Within LAK ΔSCF on r2SCAN geometries, an O atom (neighbours In at 2.07 Å (which has 5 O), In at 2.11 Å (5 O), In at 2.15 Å (6 O); 2.51 Å from the defect) at an O vacancy holding one H (charge -1; as H on metal; the missing O was bonded to 1 In, 1 Ga and 2 Zn; nearest metals Ga at 1.7 Å, Zn at 1.9 Å, In at 2.4 Å, Zn at 2.5 Å and Ga at 3.5 Å) in non-crystalline InGaZnO4 formed by cooling at 3 kelvin per picosecond (remark: not checked against measurements; a learned potential made the glass; it may ionize in a larger cell; metals trap two of the electrons, and in HSE06 such forms are almost never as stable as charge +1; without the cell's charged background, about 0.2 eV higher per unit of positive charge) is found to have an O 1s chemical shift in binding energy, referenced to the average of all O sites in the defect-free film of -0.46 eV.